Calculated properties

PtPdLi2 (P-6m2)
functional: optB86b-vdW
volumetric mass density: 9.56 g/cm^3
energy relative to competing phases: 0 meV per atom
N(EF): 0.31 per eV per atom

Sn2Hg3Rb2F12 (C2/m)
functional: r2SCAN+rVV10 with independent particles and HSE06's gap
independent-particle electronic dielectric constant: 3.11
spread in the absorption edge across light polarizations: 1.28 eV
optical absorption coefficient α at 589 nm: 0.00 per μm

AuRhTh (P4/nmm)
functional: DFT-r2SCAN
calculated E_gap: 0.00 eV

Li3Pd4Pb (I4/mmm)
functional: DFT-r2SCAN
net spin moment: 0.00 μB/atom

ZnLiRbS2 (I-4m2)
functional: DFT-r2SCAN
average volume per atom: 21.6 Å3/atom

BiAlS3 (Ama2)
functional: r2SCAN+rVV10
electron density-of-states effective mass: 0.58 m0
effective electron mass mn* in the direction of lowest mass: 0.31 m0
effective electron mass mn* in the direction of largest mass: 1.03 m0
energy separation to the next conduction band at the CBM: 0.60 eV
hole DOS mass: 2.37 m0
effective hole mass mh* along the direction of smallest mass: 0.64 m0

IrSrB (P-6m2)
functional: DFT-r2SCAN
energy width of the hyperbolic regime: 0.38 eV
C*: 9
L*: 71
colour coordinate a*: -7
b* (yellowness/blueness): -6
plasma energy (minimum over polarisation directions): 1.69 eV

GaIn3N4 (Cm)
functional: DFT-r2SCAN
volumetric mass density: 6.74 g/cm^3
cohesive energy Ec: 3.84 eV atom⁻¹

GaMo2NbSc (P4/nmm)
functional: DFT-r2SCAN
E_form: -0.20 eV atom⁻¹

LiClF2 (C2/c)
functional: r2SCAN+rVV10
highest value of the Brillouin figure n⁷p²/(ρv): 809 10⁻⁹ m² s/kg
pressure coefficient of the mean refractive index: 33.07 10⁻³ per GPa
maximum stress-optic coefficient: 47.7 per TPa
maximum acousto-optic figure of merit M2 for longitudinal waves: 43.17 10⁻¹⁵ s³/kg

ZnBa2H2 (I4/mmm)
functional: r2SCAN+rVV10
net spin moment: 0.00 μB/atom

Rh3YB2 (P6/mmm)
functional: DFT-PBEsol
E_form: -0.75 eV atom⁻¹